According to DFT-PBE, an ultrathin sheet of HfSe2 has an average in-plane Young's modulus of the sheet of 66.40 N/m.